First-principles data

G0W0@r2SCAN (with r2SCAN's spin-orbit coupling added) run on Mg2SnSiP4 (space group I-4) finished: minimum vertical band gap from one-shot GW with spin-orbit coupling = 2.56 eV, calculated energy of the minimum direct gap above E_g in G₀W₀ with SO coupling = 0.00 eV
r2SCAN with the gap of HSE06, with independent particles run on Sr3Ga4O9 (space group P-1) finished: largest principal static electronic refractive index n(0) = 1.74, single-oscillator energy E_0 = 10.5 eV
r²SCAN run on D019 Fe3Ge (space group P63/mmc), (0001) surface finished: WF = 4.70 eV
r²SCAN run on Ca₃ZnGe₃ (space group Imm2) finished: formation energy per atom = -0.66 eV per atom
r2SCAN+rVV10 run on K₃BrCl₂ (21-32) surface (space group P-3m1) finished: E_surf = 0.29 J m-2
r²SCAN run on Ce₃GeO₈ (space group I-42m) finished: magnetization M = 0.00 μ_B/atom
r2SCAN, with independent particles run on ScHf₂N₂ (space group Immm) finished: Im(ñ) of the film at 365 nm = 2.10, thin-film refractive index (n) at λ = 365 nm = 2.04
r2SCAN, with independent particles run on ScNi (space group Pm-3m) finished: Im(ñ) of the film at 365 nm = 2.24, thin-film refractive index (n) at λ = 365 nm = 2.84